Pb2GeSi (C222)
functional: PET-MAD-S 1.6 (machine-learned potential)
lowest Γ-point phonon frequency excluding acoustic modes (imaginary reported as negative): 14.68 cm-1

ordered Mg$_{0.4}$Zn$_{0.6}$O (Imm2), (001)-plane biaxial strain: -0.5%
functional: r²SCAN
theoretical minimum direct band gap: 1.932 eV
measured: Mg0.4Zn0.6O (alloy, wurtzite, P63mc): optical gap = 4.35 eV (film, 298 K, approximate, excitonic absorption edge, barrier layers, optical transmittance)

alpha-Ga$_{2}$O$_{3}$, uniaxial strain ε = +2% along [0001]
functional: GGA-PBEsol
a: 4.983 Å
cell length c: 13.73 Å
density ρ: 6.326 g/cc
mean nearest-neighbour distance: 1.936 Å
minimum first-shell coordination distance d$_{min}$ of Ga: 1.936 Å
distance from Ga to its farthest first-shell neighbor: 2.088 Å
measured: unstrained Ga2O3 (corundum type, R-3c): a = 4.98, c = 13.49 Å; unstrained Ga2O3 (α, R-3c): density = 6.4 g/cm³

WReO6 (P4/mmm), -3.6% biaxial strain in the (001) plane
functional: GGA-PBEsol
cell volume per atom: 12.7 A^3/atom

V$_{2}$MoS$_{6}$ (P4$_{2}$/mnm), pressurized to 15 GPa
functional: LDA
electronic DOS in a window of about ±0.4 eV centered on the Fermi energy: 0.628 states/eV per atom

ordered Hf$_{0.25}$Zr$_{0.75}$S$_{2}$ (P-43m)
functional: LDA
cell volume per atom: 19.6 A^3/atom

fcc Ir
functional: GGA-PBE
density ρ: 21.97 g/cc
mean nearest-neighbour distance: 2.739 Å
a: 3.873 Å
average of the 12 shortest interatomic distances from the Ir site: 2.739 Å
measured: density = 22.5 g/cm³ (given as specific gravity), a = 3.84 Å

zinc-blende CdSe (F-43m)
functional: GGA-PBEsol
a: 6.084 Å
density ρ: 5.644 g/cc
mean nearest-neighbour distance: 2.635 Å
measured: a = 6.05 Å (sphalerite, 298 K), density = 5.67 g/cm³ (zincblende)